{"formula": "RuB", "case": "(10-10)-oriented film, approximately 12 Å thick, with Ga on the outermost B sites", "xc": "MS0", "density of states within about 0.2 eV of the Fermi level [states/eV per atom]": 0.413}
{"formula": "Nb5Cr4Fe", "sg": "P4/mmm", "case": "(110) surface, 8.6 Å film", "xc": "HSE", "density of states within about 0.2 eV of the Fermi level [states/eV per atom]": 0.602, "spin polarisation near the Fermi level [%]": -27.96, "largest spin moment on one atom [μB]": 3.376}
{"formula": "Mo2WNb", "sg": "Immm, orthorhombic", "case": "(100) surface plane, 9.5 Å thick layer", "xc": "vdW-DF3-opt2", "density of states within about 0.2 eV of the Fermi level [states/eV per atom]": 0.996}
{"formula": "Hf4ZrCo5", "sg": "P4/mmm", "case": "(101) surface, 9.2 Å film", "xc": "r²SCAN+rVV10", "density of states within about 0.2 eV of the Fermi level [states/eV per atom]": 0.520, "spin polarisation near the Fermi level [%]": 30.84, "largest spin moment on one atom [μB]": 1.449}
{"formula": "Mg2Pd3Sn2", "sg": "R3m", "case": "(11-20) surface, 11.2 Å film", "xc": "GGA-PBEsol", "remark": "doubtful", "density of states within about 0.2 eV of the Fermi level [states/eV per atom]": 0.462}
{"formula": "GaAuSc", "sg": "P6_3/mmc, hexagonal", "case": "(11-20) surface plane, 4.4 Å thick layer", "xc": "GGA-PBEsol", "density of states within about 0.2 eV of the Fermi level [states/eV per atom]": 0.992}
{"formula": "Sn2In2Ag3", "sg": "C2/m, monoclinic", "case": "(001) surface plane, 9.6 Å thick layer", "xc": "GGA-PBEsol", "remark": "doubtful", "density of states within about 0.2 eV of the Fermi level [states/eV per atom]": 0.382}
{"formula": "In4Bi", "sg": "C2/m", "case": "(010) surface, 7.0 Å film", "xc": "rMS-RPBEl", "density of states within about 0.2 eV of the Fermi level [states/eV per atom]": 0.450}
{"formula": "AuGa2", "case": "(111) film, about 10 Å thick, with Sb for the outermost Ga", "xc": "GGA-PBEsol", "density of states within about 0.2 eV of the Fermi level [states/eV per atom]": 0.336}
{"formula": "YZn2Ge2", "sg": "Cmcm", "case": "(001) surface, 4.0 Å film", "xc": "r²SCAN", "remark": "doubtful", "density of states within about 0.2 eV of the Fermi level [states/eV per atom]": 0.346}
{"formula": "AgMgBa", "sg": "I4/mmm, tetragonal", "case": "(100) surface plane, 11.8 Å thick layer", "xc": "PBEsol+D3(BJ)", "density of states within about 0.2 eV of the Fermi level [states/eV per atom]": 0.723}
{"formula": "Co2LaSiP", "sg": "I4mm, tetragonal", "case": "(100) surface plane, 7.9 Å thick layer", "xc": "DFT-LDA", "density of states within about 0.2 eV of the Fermi level [states/eV per atom]": 0.626, "largest spin moment on one atom [μB]": 0.000}
{"formula": "MoWGe4", "sg": "P4/mmm, tetragonal", "xc": "DFT-LDA", "density of states within about 0.2 eV of the Fermi level [states/eV per atom]": 0.275}
{"formula": "IrB", "sg": "Cmcm, orthorhombic", "xc": "r²SCAN+SOC", "density of states within about 0.2 eV of the Fermi level [states/eV per atom]": 0.116}
{"formula": "Fe2Pd3Ni", "sg": "C2/m", "case": "(100) surface, 3.9 Å film", "xc": "GGA-PBEsol", "density of states within about 0.2 eV of the Fermi level [states/eV per atom]": 1.062, "spin polarisation near the Fermi level [%]": -68.94, "largest spin moment on one atom [μB]": 3.294}
{"formula": "VCoNi2Si5", "sg": "Imm2", "case": "(100) surface, 5.7 Å film", "xc": "r²SCAN", "density of states within about 0.2 eV of the Fermi level [states/eV per atom]": 0.439}
{"formula": "CoW", "sg": "R-3m, rhombohedral", "case": "(11-20) surface plane, 6.7 Å thick layer", "xc": "r²SCAN", "density of states within about 0.2 eV of the Fermi level [states/eV per atom]": 1.012, "spin polarisation near the Fermi level [%]": -14.39, "largest spin moment on one atom [μB]": 1.779}
{"formula": "Cu3Ni", "sg": "Pmmn, orthorhombic", "case": "(001) surface plane, 8.6 Å thick layer", "xc": "r²SCAN+rVV10", "density of states within about 0.2 eV of the Fermi level [states/eV per atom]": 0.441}
{"formula": "Sn6Mg5Ca", "case": "(010)-oriented film, ~14 Å slab cut parallel to {110} of the tetragonal parent structure, with Ag occupying the outermost Mg sites", "xc": "HSE", "remark": "doubtful", "density of states within about 0.2 eV of the Fermi level [states/eV per atom]": 0.309}
{"formula": "VWS4", "sg": "Cm, monoclinic", "case": "two-dimensional crystal, 1L", "xc": "r²SCAN+D3(BJ)", "density of states within about 0.2 eV of the Fermi level [states/eV per atom]": 0.439}
{"formula": "MnP-type RhGe", "xc": "DFT-LDA", "density of states within about 0.2 eV of the Fermi level [states/eV per atom]": 0.482}
{"formula": "Sr2O5I", "sg": "C2", "case": "(001) surface, 11.3 Å film", "xc": "vdW-DF2", "density of states within about 0.2 eV of the Fermi level [states/eV per atom]": 0.474}
{"formula": "SrIn8", "sg": "I4/mmm", "case": "(100) surface, 14.7 Å film", "xc": "r²SCAN", "remark": "doubtful", "density of states within about 0.2 eV of the Fermi level [states/eV per atom]": 0.347}
{"formula": "Ga3Fe2", "sg": "P-3m1, trigonal", "case": "(0001) surface plane, 9.8 Å thick layer", "xc": "r²SCAN", "density of states within about 0.2 eV of the Fermi level [states/eV per atom]": 0.566, "spin polarisation near the Fermi level [%]": 7.34, "largest spin moment on one atom [μB]": 2.702}
{"formula": "Cu4Pd5", "sg": "I4/mmm, tetragonal", "xc": "SOGGA", "density of states within about 0.2 eV of the Fermi level [states/eV per atom]": 0.826}
{"formula": "InRu4Sc5", "sg": "P4/mmm, tetragonal", "case": "(101) surface plane, 9.4 Å thick layer", "xc": "r²SCAN", "density of states within about 0.2 eV of the Fermi level [states/eV per atom]": 0.763}
{"formula": "TaGe", "sg": "P213", "case": "(001) surface, 12.7 Å film", "xc": "r²SCAN+SOC", "density of states within about 0.2 eV of the Fermi level [states/eV per atom]": 0.384}
{"formula": "WAlN2", "sg": "P3m1", "xc": "optB86b-vdW", "density of states within about 0.2 eV of the Fermi level [states/eV per atom]": 0.249}
{"formula": "In2AgAuNi", "sg": "P3m1, trigonal", "case": "(11-20) surface plane, 4.4 Å thick layer", "xc": "HISS", "remark": "doubtful", "density of states within about 0.2 eV of the Fermi level [states/eV per atom]": 0.386}
{"formula": "Mo2AsS2", "sg": "P2_1/m, monoclinic", "xc": "GGA-PBEsol", "density of states within about 0.2 eV of the Fermi level [states/eV per atom]": 0.353}
{"formula": "In4Pd5Zr", "sg": "P4/mmm, tetragonal", "case": "(110) surface plane, 9.4 Å thick layer", "xc": "HSE", "remark": "doubtful", "density of states within about 0.2 eV of the Fermi level [states/eV per atom]": 0.318}
{"formula": "NpAsS", "sg": "P4/nmm, tetragonal", "xc": "DFT-LDA", "density of states within about 0.2 eV of the Fermi level [states/eV per atom]": 1.824, "spin polarisation near the Fermi level [%]": 84.16, "largest spin moment on one atom [μB]": 3.149}